Calculated properties

Mg2Te3O8 (C2/c, monoclinic)
functional: r2SCAN meta-GGA
electron density-of-states effective mass: 2.5 m₀
effective density of states in the conduction band at 300 K: 9.9e+19 cm^-3
energy offset of the second conduction band from the first: 0.00 eV
hole mass: 1.7 m₀
hole density-of-states effective mass: 3.7 m₀
VB effective density of states at 300 K: 1.8e+20 cm^-3

Ba3CrNp2O9 (P-3m1, trigonal)
functional: r2SCAN meta-GGA
electron density-of-states effective mass: 6.4 m₀
effective density of states in the conduction band at 300 K: 4.1e+20 cm^-3
E(next same-spin CB) − E(lowest CB): 0.00 eV
energy separation to the opposite-spin conduction band minimum: 0.45 eV
hole mass: 5.8 m₀
hole density-of-states effective mass: 3.6 m₀

RbKNaH3 (P21/m)
functional: r2SCAN meta-GGA
electron density-of-states effective mass: 0.62 m₀
effective density of states in the conduction band at 300 K: 1.2e+19 cm^-3
energy offset of the second conduction band from the first: 0.12 eV
hole mass: 4.1 m₀
hole density-of-states effective mass: 4.9 m₀
VB effective density of states at 300 K: 2.7e+20 cm^-3

Sr4Zr3O10 (I4/mmm, tetragonal)
functional: r2SCAN meta-GGA
electron density-of-states effective mass: 0.95 m₀
effective density of states in the conduction band at 300 K: 2.3e+19 cm^-3
energy offset of the second conduction band from the first: 0.05 eV
hole mass: 2.4 m₀
hole density-of-states effective mass: 3.4 m₀
VB effective density of states at 300 K: 1.6e+20 cm^-3

V(SO4)2 (C2/m, monoclinic)
functional: r2SCAN+U+rVV10
electron density-of-states effective mass: 7.5 m₀
effective density of states in the conduction band at 300 K: 5.2e+20 cm^-3
E(next same-spin CB) − E(lowest CB): 0.60 eV
energy separation to the opposite-spin conduction band minimum: 0.98 eV
hole mass: 22 m₀
hole density-of-states effective mass: 20 m₀

LiIn2GaF6 (Fm-3m)
functional: r2SCAN meta-GGA
electron density-of-states effective mass: 1.2 m₀
effective density of states in the conduction band at 300 K: 3.2e+19 cm^-3
energy offset of the second conduction band from the first: 1.21 eV
hole mass: 1.7 m₀
hole density-of-states effective mass: 3.8 m₀
VB effective density of states at 300 K: 1.9e+20 cm^-3

1T-PtS2 (P-3m1, trigonal)
functional: r2SCAN+rVV10
electron density-of-states effective mass: 1.2 m₀
effective density of states in the conduction band at 300 K: 3.2e+19 cm^-3
energy offset of the second conduction band from the first: 0.88 eV
hole mass: 0.78 m₀
hole density-of-states effective mass: 3.4 m₀
VB effective density of states at 300 K: 1.5e+20 cm^-3

Ba2UNpO6 (P-1, triclinic)
functional: r2SCAN+U
electron density-of-states effective mass: 1.3 m₀
effective density of states in the conduction band at 300 K: 3.8e+19 cm^-3
E(next same-spin CB) − E(lowest CB): 0.01 eV
energy separation to the opposite-spin conduction band minimum: 0.50 eV
hole mass: 2.6 m₀
hole density-of-states effective mass: 1.6 m₀

CsBe2NpCl8 (R-3, rhombohedral)
functional: r2SCAN+rVV10
electron density-of-states effective mass: 22 m₀
effective density of states in the conduction band at 300 K: 2.6e+21 cm^-3
E(next same-spin CB) − E(lowest CB): 0.12 eV
energy separation to the opposite-spin conduction band minimum: 0.80 eV
hole density-of-states effective mass: 19 m₀
VB effective density of states at 300 K: 2.1e+21 cm^-3

CaNi2(VO)2(PO4)4 (Pmc2_1, orthorhombic)
functional: r2SCAN+U
electron density-of-states effective mass: 13 m₀
effective density of states in the conduction band at 300 K: 1.2e+21 cm^-3
E(next same-spin CB) − E(lowest CB): 0.00 eV
energy separation to the opposite-spin conduction band minimum: 0.12 eV
hole mass: 6.0 m₀
hole density-of-states effective mass: 4.9 m₀

C5H9NO2 (P2_12_12_1, orthorhombic)
functional: r2SCAN+rVV10
electron density-of-states effective mass: 6.8 m₀
effective density of states in the conduction band at 300 K: 4.5e+20 cm^-3
energy offset of the second conduction band from the first: 0.00 eV
hole mass: 6.2 m₀
hole density-of-states effective mass: 5.0 m₀
VB effective density of states at 300 K: 2.8e+20 cm^-3

Si2PoSe3 (Cm, monoclinic)
functional: r2SCAN+rVV10
electron density-of-states effective mass: 0.61 m₀
effective density of states in the conduction band at 300 K: 1.2e+19 cm^-3
energy offset of the second conduction band from the first: 1.61 eV
hole mass: 1.5 m₀
hole density-of-states effective mass: 2.9 m₀
VB effective density of states at 300 K: 1.3e+20 cm^-3

SrNpVO6 (P312, trigonal)
functional: r2SCAN meta-GGA
electron density-of-states effective mass: 3.6 m₀
effective density of states in the conduction band at 300 K: 1.7e+20 cm^-3
E(next same-spin CB) − E(lowest CB): 0.10 eV
energy separation to the opposite-spin conduction band minimum: 0.60 eV
hole mass: 2.7 m₀
hole density-of-states effective mass: 1.6 m₀

C17H12O5 (P2_1, monoclinic)
functional: r2SCAN+rVV10
electron density-of-states effective mass: 11 m₀
effective density of states in the conduction band at 300 K: 9e+20 cm^-3
energy offset of the second conduction band from the first: 0.00 eV
hole mass: 11 m₀
hole density-of-states effective mass: 10 m₀
VB effective density of states at 300 K: 8.1e+20 cm^-3

YScUO6 (P-31c, trigonal)
functional: r2SCAN meta-GGA
electron density-of-states effective mass: 47 m₀
effective density of states in the conduction band at 300 K: 8.1e+21 cm^-3
energy offset of the second conduction band from the first: 0.00 eV
hole mass: 2.3 m₀
hole density-of-states effective mass: 2.4 m₀
VB effective density of states at 300 K: 9.2e+19 cm^-3

Cs4Pm3HoS8 (R-3m, rhombohedral)
functional: r2SCAN+rVV10
electron density-of-states effective mass: 1.0 m₀
effective density of states in the conduction band at 300 K: 2.7e+19 cm^-3
energy offset of the second conduction band from the first: 0.00 eV
hole mass: 0.97 m₀
hole density-of-states effective mass: 1.9 m₀
VB effective density of states at 300 K: 6.7e+19 cm^-3